DFT results

formula	space group	system	theory	remark	surface energy [J/m2]	measured
(001)-oriented Ca2ScO3 surface	Immm, #71	19.7 Å film	DFT-PBEsol	-	0.9	-
(100)-oriented NbNiSi surface	P4/nmm, #129	5.3 Å film	r2SCAN+rVV10	-	3.1	-
(100)-oriented SrFeRhAs2 surface	I-4m2, #119	4.0 Å film	DFT-r2SCAN	-	0.8	-
(001)-oriented RuPd2NiGe2 surface	P42/nmc, #137	19.1 Å film	DFT-HSE06	doubtful: it includes the strain energy of another functional's geometry	1.3	-
Ba4AgIn	P4/mmm	(101) surface, 15.9 Å film	HISS	doubtful: it includes the strain energy of another functional's geometry	0.5	-
Ga5P3As2	Cm	(010) surface, 7.8 Å film	r2SCAN+D3(BJ)-ATM	doubtful: it includes the strain energy of another functional's geometry	0.9	-
HfZrAg	P4/nmm	(100) surface, 7.7 Å film	MACE-MPA-0 (machine-learned potential)	-	1.5	-
(010)-oriented Ga5NPAs3 surface	Cm, #8	3.8 Å film	r2SCAN+D3(BJ)+SOC	doubtful: it includes the strain energy of another functional's geometry	0.7	-
Ca3AuIn3Ge2	P-62m	(10-10) surface, 12.7 Å film	optB88-vdW	doubtful: it includes the strain energy of another functional's geometry	0.9	-
MoCoGa	F-43m	(110) surface, 11.8 Å film	WC	doubtful: it includes the strain energy of another functional's geometry	2.7	-
(010)-oriented LiAuP2 surface	C2/m, #12	14.5 Å film	PET-OMat-S (machine-learned potential)	-	0.6	-
(001)-oriented Au5Zn2 surface	C2/c, #15	7.3 Å film	DFT-HSE06	doubtful: it includes the strain energy of another functional's geometry	0.9	-
(10-11)-oriented Cu2Sb3 surface	R-3c, #167	14.0 Å film	DFT (LDA)	doubtful: it includes the strain energy of another functional's geometry	0.9	-
Hf4AuGeN2	P-6m2	(11-20) surface, 8.0 Å film	DFT (LDA)	doubtful: it includes the strain energy of another functional's geometry	2.3	-
(010)-oriented orthorhombic BeSiN2 surface	Pna21, #33	5.7 Å film	DFT-PBEsol	-	2.5	-
(110)-oriented BaPt2Sb2 surface	C2/m, #12	14.3 Å film	DFT-r2SCAN	-	0.6	-
Ti	P6/mmm	(10-11) surface, 11.4 Å film	DFT-r2SCAN	-	2.2	Ti (P63/mmc): mean surface energy 1.7 J/m²
(110)-oriented ZnGa4Al5 surface	P2/m, #10	8.1 Å film	DFT-r2SCAN	-	0.7	-
(10-11)-oriented Sc4IrCo2 surface	R-3m, #166	11.2 Å film	DFT-r2SCAN	-	1.7	-
(100)-oriented La3Ni2Ge2 surface	Immm, #71	4.3 Å film	PET-OMat-S (machine-learned potential)	-	0.9	-
(100)-oriented Au5Cu2 surface	C2/c, #15	12.6 Å film	EAM (force field)	-	1.7	-
Zr2O	P-3m1	(11-20) surface, 4.9 Å film	DFT-HSE06	doubtful: it includes the strain energy of another functional's geometry	1.8	-
(100)-oriented Sc3Se2S surface	Immm, #71	9.4 Å film	DFT (LDA)	doubtful: it includes the strain energy of another functional's geometry	1.1	-
(11-20)-oriented FePd3 surface	R-3m, #166	5.4 Å film	DFT-r2SCAN	-	1.8	-